First-principles data

PBE predicts that NbO4W (No. 113) has a density of states within about 0.4 eV of the Fermi energy of 0.373 states/eV per atom.